Computed values

amorphous oxide of In and Zn in the atomic ratio 1:5, O atom (bonded to 2 In and 2 Zn; 3.13 Å from the defect) at an O vacancy holding one H (charge +1; as H on metal; the missing O was bonded to 2 In and 1 Zn; nearest metals Zn at 2.0 Å, In at 2.1 Å, In at 2.5 Å, Zn at 2.8 Å and Zn at 3.2 Å) | HSE06 on r²SCAN geometries (remark: such values missed their lab check; a learned potential made the glass) | C_Q (e²qQ/h) of ¹⁷O: 4.77 MHz
non-crystalline In–Ga–Zn oxide with [In]:[Ga]:[Zn] = 1:3:2, O atom (bonded to 3 Ga; 2.44 Å from the defect) at an O vacancy (charge 0; the missing O was bonded to 1 Ga and 3 Zn; nearest metals Zn at 1.2 Å, Ga at 1.4 Å, Zn at 3.0 Å, Zn at 3.2 Å and Ga at 3.2 Å) | HSE06 on r²SCAN geometries (remark: such values missed their lab check; a learned potential made the glass; includes a lasting rearrangement of the glass) | C_Q (e²qQ/h) of ¹⁷O: 4.90 MHz
non-crystalline In–Ga–Zn oxide with [In]:[Ga]:[Zn] = 1:2:1, O atom (bonded to 2 Ga and 2 Zn; 3.58 Å from the defect) at an O vacancy holding one H (charge -1; as H on metal; the missing O was bonded to 2 Ga and 1 Zn; nearest metals Ga at 1.4 Å, Ga at 2.1 Å, Zn at 2.6 Å, Ga at 2.9 Å and Ga at 3.1 Å) | HSE06 on r²SCAN geometries (remark: such values missed their lab check; a learned potential made the glass; it may ionize in a larger cell; metals trap two of the electrons, and in HSE06 such forms are almost never as stable as charge +1) | C_Q (e²qQ/h) of ¹⁷O: -3.24 MHz
amorphous oxide of In and Zn in the atomic ratio 2:1, O atom (bonded to 2 In and 2 Zn at 1.99 to 2.32 Å), defect-free, quenched sample 8 | r²SCAN with semicore states (remark: such values missed their lab check; a learned potential made the glass) | C_Q (e²qQ/h) of ¹⁷O: 2.39 MHz